DFT results

Task: estimate the ωB97M-V/SMD//B3LYP-D4 result for the first intermediate in the aqueous cleavage of the Si-N bond of SiF3-NHSiH3 (a cluster model of silicon nitride) by H3PO4 (no further explicit waters, etchant at 1 mol/L, associative path; at this point: adduct).
Answer: Si-N Wiberg bond order (bond to the leaving group) 0.81, intrinsic atomic orbital charge on the central Si 1.98 e, intrinsic atomic orbital charge on the leaving N -1.20 e and Si-O Wiberg bond order (new bond) 0.38

Q: What does ωB97M-V/SMD//B3LYP-D4 give for the third TS of aqueous Si–N bond scission by HF in Si(NHSiH3)2(NH2)-NHSiH3 (a molecular model of silicon nitride) (3 further explicit waters, etchant at 1 mol/L, associative path; at this point: H transfer)?
A: The Si-N Wiberg bond order (bond to the leaving group) is 0.78, the intrinsic atomic orbital charge on the central Si is 1.75 e and the intrinsic atomic orbital charge on the leaving N is -1.17 e.

Task: estimate the ωB97M-V/SMD//B3LYP-D4 result for the first transition state for breaking the Si-N bond of the cluster Si(NH2)2(OH)-NHSiH3 (modelling silicon nitride) by acid hydrolysis with H3O⁺ in water (1 further explicit water, etchant at 1 mol/L, associative path; at this point: Si-O forms).
Answer: Si-N Wiberg bond order (bond to the leaving group) 0.77, intrinsic atomic orbital charge on the central Si 1.80 e, intrinsic atomic orbital charge on the leaving N -1.21 e and Si-O Wiberg bond order (forming bond) 0.18